Simulation summary

When B1 Gd1 (R-3m, no. 166) is calculated with r²SCAN+rVV10, the exfoliation energy is 113.6 meV/Å² and the exfoliation energy without the dispersion term is 94.35 meV/Å².

We ran QSGW with the vertex on Li2Cd2O3 (R-3m) and found that its band gap by QSGW with the vertex is 3.50 eV and its least direct gap by QSGW with the vertex is 3.50 eV.

When Br1 H1 O1 Rb2 (P2_1/m, no. 11) is calculated with r²SCAN+rVV10, the bulk modulus is 18 GPa.

We ran r²SCAN+rVV10 on chalcopyrite AgInTe2 and found that its net moment is 0.0 μB per atom.

When Se at an interstitial site (Se_i) in N1 O2 Zr5 (C2/c, no. 15) is calculated with DFT (r2SCAN) (remark: with the framework broken), the binding energy of one added Se atom is -0.01 eV.

When BaLa2O4 (Pnma) is calculated with r²SCAN+rVV10, the net moment is 0.0 μB per atom.

When B1 Cu2 Ga1 S4 (I-4, no. 82) is calculated with DFT (r2SCAN), the density is 4.29 g/cm³, the energy above competing phases is 9 meV/atom and the cohesive energy is 4.15 eV/atom.

When the (001) surface plane of Ag2 Mg1 O4 (I4_1/amd, no. 141) is calculated with r²SCAN+U+rVV10, the ionization potential is 6.2 eV.

When GeSiS3 (P21/c) is calculated with r²SCAN+rVV10, the volume is 23 Å³ per atom.

When Nb1 O3 Rb1 (C2/m, no. 12) is calculated with DFT (r2SCAN), the density is 4.51 g/cm³, the energy above competing phases is 15 meV/atom and the cohesive energy is 5.85 eV/atom.

We ran DFT (r2SCAN) on the (20-1) surface plane of Ag2 Au2 In1 (C2/c, no. 15) and found that its work function is 4.6 eV.

We ran DFT (r2SCAN) on Ca1 Zn5 (P6/mmm, no. 191) and found that its bulk modulus is 73 GPa.